Calculated properties

- ordered Cd0.5Hg0.5S0.5Se0.5(11-20) surface (R3m), 4.2 Å film: r2SCAN mean nearest-neighbour distance 2.504 Å, separation of the film's two opposite outermost atomic planes 2.697 Å, min. internuclear distance 2.463 Å
- Ga2Al2As3P (Fmm2): r2SCAN density 4.201 g/cm3, mean nearest-neighbour distance 2.407 Å, lattice parameter a 7.952 Å, lattice parameter b 7.952 Å, c-axis lattice parameter 11.23 Å, average distance between As and its 4 nearest neighbours 2.451 Å
- ordered SnSSe0.5Te0.5 (P3m1), neutral Se vacancy defect, 24-atom cell, from the pure elements: PET-MAD-S 1.6 (machine-learned potential) (remark: doubtful: it includes the strain energy of another functional's geometry) defect formation energy 1.66 eV
- Na2BaS2(11-20) surface (P-3m1), 13.6 Å film: HSE06@PBE calculated direct band gap 3.451 eV
- MoCrAs2I2, nanosheet: optB88-vdW calculated band-gap energy 0.00 eV
- ordered Ga0.5Al0.5N(010) surface (Pmc2_1), 5.4 Å film: PBEsol conduction band minimum below the vacuum level 3.54 eV
- FeB-type titanium monosilicide(100) surface (Pnma), 12.9 Å film: PBE WF 2.89 eV
- monoclinic zirconium(IV) oxide(001) surface (P2_1/c), 5.2 Å film: rigid-ion Morse (force field) surface energy per unit area 2.24 J/m^2 [observed: ZrO2 (monoclinic, P21/c): mean surface energy = 2.9 J/m² (surface enthalpy, hydrated surface, averaged over facets, calorimetry on nanoparticles)]
- vanadium(IV) selenide (VSe2) (P-3m1), nanosheet, 4 layers: PBE+D3(BJ) (remark: not the ground state) magnetic moment per atom 0.12 μ_B/atom
- Zr2AlC MAX phase (P63/mmc), neutral Al interstitial, 32-atom cell: LDA maximum host-atom displacement 0.910 Å
- HfZrN2 (P4/mmm): PBE lattice parameter a 3.230 Å, c-axis lattice parameter 4.563 Å, density 10.38 g/cm3, mean nearest-neighbour distance 2.282 Å, min. internuclear distance 2.282 Å
- VTa(100) surface (Cmmm), 9.6 Å film: LDA (remark: doubtful: it includes the strain energy of another functional's geometry) surface energy per unit area 2.69 J/m^2
- ordered PdSi0.75Ge0.25 (Pm): PET-OMAD-S (machine-learned potential) shear modulus (VRH average) 56.99 GPa, Hill Young's modulus EH 152.1 GPa, highest Γ-point phonon frequency of the simulation cell 368.4 1/cm, mixing energy relative to PdGe and PdSi in the Pnma structure 4.227 meV per atom, isotropic Poisson ratio (VRH) 0.334, polycrystalline P-wave velocity 5.299 km s⁻¹
- TiSnBa2O6 (Fm-3m), Hf at the Sn position, 1 in 4: PBEsol lattice parameter a 8.121 Å, average distance from the dopant site to its 6 nearest neighbors 2.079 Å, relative change in volume per atom 0.156 %
- Mn2CoNi (P4/mmm): PBE electronic density of states near the Fermi level (within about 0.2 eV) 0.780 states/eV per atom, Fermi-surface average of vF 2.591 10⁵ m/s, DOS spin polarization near EF 44.21 %, largest single-site spin moment (m_max) 3.166 Bohr magnetons
- Na3SbS4 (I-43m), (001) surface, 10.7 Å film: r2SCAN E_vac − E_VBM 6.53 eV
- WMoSSe3 (Cm), sheet, 1 layer: HSE06 calculated direct band gap 2.094 eV
- CaSiO3 (R-3c): MACE-MPA-0 (machine-learned potential) E_form -2.88 eV per atom [observed: CaSiO3 (pseudo-wollastonite): formation enthalpy = -377.4 kcal/mol, or -3.273 eV/atom]
- wurtzite cadmium(II) selenide(10-10) surface (P6_3mc), 11.1 Å film: LDA mean nearest-neighbour distance 2.552 Å, separation of the film's two opposite outermost atomic planes 9.067 Å, min. internuclear distance 2.490 Å
- ordered MoSe0.25Te1.75 (Pm), Al at the Mo position (site 2 of 4), 25% Al: rev-vdW-DF2 average distance from the dopant site to its 6 nearest neighbors 2.763 Å, relative change in volume per atom 3.412 %
- NbTaTiC3 (P2/m), neutral antisite Nb on the Ta sublattice, 24-atom cell: optB88-vdW electronic density of states near the Fermi level (within about 0.4 eV) 0.332 states/eV per atom
- Sb2Se2Te (R-3m), nanosheet, 3 layers: LDA E_vac − E_VBM 5.31 eV
- ordered MgIn2Sb0.5As0.5 (Cc): WC (remark: doubtful) electronic density of states near the Fermi level (within about 0.4 eV) 0.308 states/eV per atom
- Ti6CN5 (C2/m), (100) surface, 9.0 Å film: SevenNet-0 (machine-learned potential) surface energy per unit area 2.66 J/m^2